Computed values

[optB88-vdW] ZrWC2(11-20) surface [P-6m2], film thickness 9.1 Å: WF = 3.69 eV
[PBEsol] RhF3 [R-3c], neutral Rh vacancy, 32-atom host supercell: net μ_spin per cell = 2.999 μB, maximum spin magnetic moment on a single atom = 0.571 μB
[PBE] MoRu(11-20) surface [P-6m2], film thickness 6.9 Å: WF = 4.13 eV
[PBEsol] Li4PCl [R-3m], (11-20) surface, 6.3 Å film: ionization energy = 4.01 eV
[PET-OMat-S (machine-learned potential)] HfSiC2 [R3m], neutral Hf vacancy, 28-atom cell, from the pure elements: defect formation enthalpy ΔH_f = 6.56 eV
[PBEsol] VMo3 [Cmmm]: V/N = 14.8 A^3/atom
[PBE] 4H-ZnS [P63mc], Al substituting for Zn (site 2 of 2), 6.25% Al: length of lattice vector a = 3.870 Å, c = 12.60 Å, mean dopant–neighbour distance over the 4 closest atoms = 2.314 Å, volumetric strain based on volume per atom = 1.357 %
[PBE] Na2H8AsPO10 [Pm] (remark: doubtful: it includes the strain energy of another functional's geometry): energy of mixing ΔE_mix (reference states: NaH4AsO5 and NaH4PO5, both in space group P21/m) = 1.125 meV atom⁻¹
[LDA] 2H-WS2 [P63/mmc], neutral S-on-W antisite, 24-atom cell, W-rich (remark: doubtful: it includes the strain energy of another functional's geometry): defect formation enthalpy ΔH_f = 7.07 eV
[LDA] RuTi, (110) slab, approximately 9 Å thick, with Ir on the outermost Ru sites: density of electronic states g(E) within roughly 0.2 eV on either side of the Fermi level = 0.544 states/eV per atom
[r2SCAN] BaSrHfZrO6 [F-43m]: V/N = 14.4 A^3/atom
[PBEsol] h-MgO [P63/mmc], (10-10) surface, 18.1 Å film: γ_surf = 1.15 J/m2 [measured: MgO (phase not stated): surface energy 1.2 J/m² (single crystal, effective cleavage initiation energy, approximate mean, precracked and tested at 77 K, double-cantilever beam cleavage)]
[PBE] HfZrC2(11-20) surface [R-3m], film thickness 8.2 Å (remark: doubtful: it includes the strain energy of another functional's geometry): γ_surf = 3.46 J/m2
[PBEsol] TiTa2Co9 [P4/mmm], Ni at the Co position (site 4 of 4), 5.56% Ni-doped: density of electronic states g(E) within roughly 0.4 eV on either side of the Fermi level = 1.126 states/eV per atom
[PBEsol] HfZr3CN3 [Pmmm], neutral Hf on the Zr site (site 1 of 2), 32-atom host supercell: density of electronic states g(E) within roughly 0.4 eV on either side of the Fermi level = 0.293 states/eV per atom
[HSE06@PBE] NaLiAl2O4 [C2/m]: calculated VBM–CBM gap = 7.39 eV